Simulation summary

| Compound | Symmetry | Case | Functional | Result |
|---|---|---|---|---|
| W2Co3Pt4 | C2/m | - | LDA | density of states within about 0.4 eV of the Fermi level 0.964 states/eV per atom; spin polarisation near the Fermi level -30.78 %; largest spin moment on one atom 0.911 μB |
| KVS2O8 | C2/m | neutral O vacancy (site 1 of 3), 36-atom cell | r2SCAN | net spin moment of the cell 6 μB; largest spin moment on one atom 1.661 μB |
| RbCl3 | R-3m | Se substituting for Cl (4-fold site), 1 in 24 | r2SCAN | net spin moment of the cell 1 μB; largest spin moment on one atom 0.366 μB |
| V<sub>9</sub>Ir (110) surface | C2/m | slab thickness = 7.9 Å | r2SCAN | mean distance to the nearest neighbour 2.449 Å; distance between the film's outermost nuclei 6.823 Å; shortest distance between two atoms 2.335 Å |
| CsKIn<sub>2</sub>I<sub>4</sub> | P2/m | neutral cesium antisite on the potassium site, vs. pure elements, 32 atoms/cell | PBEsol | formation energy -0.17 eV |
| LaAg<sub>2</sub>SnGe (100) surface | I4mm | slab thickness = 8.8 Å | PBEsol | density of states within about 0.2 eV of the Fermi level 0.529 states/eV per atom |
| Pt<sub>4</sub>In | C2/c | zinc-for-indium substitution, site fraction 1/6 | PET-OMAD-S (machine-learned potential) | substitution energy 0.33 eV |
| PtSn<sub>4</sub> (101) surface | P4/nbm | slab thickness = 8.5 Å | BEEF-vdW | density of states within about 0.2 eV of the Fermi level 0.366 states/eV per atom |